Simulation summary

With r²SCAN, we obtain for the neutral N self-interstitial in Ca₅TaN₄F₂ [Amm2, #38] (36-atom host supercell) a DOS within ~0.4 eV of E_F of 0.000 states/eV per atom. With r²SCAN, we obtain for MgCdZn₄S₆ [Cm, #8] a cell volume per atom of 20.9 Å³ per atom. With r²SCAN, we obtain for Ru₆CuRhAl₁₆ [C2/m, #12] a ρ_calc of 6.055 g/cm3, a nearest-neighbor distance averaged over all atoms of 2.571 angstrom, a lattice parameter along the a axis of 9.904 angstrom, a length of lattice vector b of 8.408 angstrom, a lattice parameter c of 8.863 angstrom and a β (conventional cell) of 116.5 deg. Calculations on Sb substituting for Te in WMo₂S₅Te [P3m1, #156] (1 of 7 replaced) with r²SCAN (remark: doubtful: the moment doesn't fit the electron count, so bands are partly filled on this k-mesh) yield a total magnetization of the cell of 0.770 μ_B and a highest spin magnetic moment among all atomic sites of 0.098 μ_B. With HSE06, we obtain for the (11-20) surface of Ta2AlC [R3m] (9.2 Å film) a DOS within ~0.2 eV of E_F of 0.335 states/eV per atom. Calculations on a neutral Te-on-Co antisite defect in CoTeBr [Pmmn, #59] (24-atom supercell, referenced to the pure elements) with r2SCAN+rVV10 (remark: doubtful) yield an E_f of 1.38 eV. Calculations on NbSiSb(101) surface [P4/nmm, #129] (9.9 Å slab) with HISS yield a work function φ of 4.87 eV. With r2SCAN-L, we obtain for a neutral O interstitial in ZrPd12Bi3 [P4/mmm] (32-atom cell) a DOS within ~0.4 eV of E_F of 0.501 states/eV per atom. With LDA, we obtain for Cd substituting for Ga (9-fold site) in CaAg₆Ga₄ [P-6m2, #187] (1 of 12 replaced) a DOS within ~0.4 eV of E_F of 0.361 states/eV per atom. With vdW-DF3-opt1, we obtain for a slab model of the (100) surface of BaZnAl₃ (thickness ≈ 13 Å) (remark: doubtful) a DOS within ~0.2 eV of E_F of 0.467 states/eV per atom. Calculations on a nanosheet of W₃MoS₄Te₄ [Cm, #8] (1 monolayer) with r2SCAN+rVV10 yield a nearest-neighbor distance averaged over all atoms of 2.525 angstrom, a separation of the outermost nuclei along the surface normal of 3.683 angstrom, a lattice parameter along the a axis of 3.353 angstrom and a length of lattice vector b of 11.56 angstrom. Calculations on a neutral In vacancy in MgZr4InC2 [P-6m2] (32-atom cell, from the pure elements) with HSE06 (remark: doubtful: it includes the strain energy of another functional's geometry) yield an E_f of 2.85 eV. With LDA, we obtain for Ni₅Zn₂As [I4/mmm, #139] (remark: doubtful: it includes the strain energy of another functional's geometry) a formation enthalpy of -0.22 eV per atom. Calculations on Y substituting for Sc (6-fold site) in Sc₇Cl₁₂ [R-3, #148] (1 of 14 replaced) with BLYP yield a DOS within ~0.4 eV of E_F of 0.745 states/eV per atom. Calculations on Ti₄Fe(100) surface [I4/m, #87] (10.6 Å slab) with PBEsol yield a DOS within ~0.2 eV of E_F of 1.301 states/eV per atom. With r2SCAN+rVV10, we obtain for Ba substituting for Zr in 1T-zirconium ditelluride [P-3m1, #164] (1 of 9 replaced) a DOS within ~0.4 eV of E_F of 0.300 states/eV per atom.